Calculated properties

With r²SCAN, we obtain for Ca3Rh6P5 (Pmmn, orthorhombic) a number of 4d electrons per rhodium atom in filled states of 8.4, an occupied Rh 4d band center relative to the Fermi level of -3.37 eV, a number of 3p electrons per phosphorus atom in filled states of 3.7 and an occupied P 3p band center relative to the Fermi level of -4.71 eV.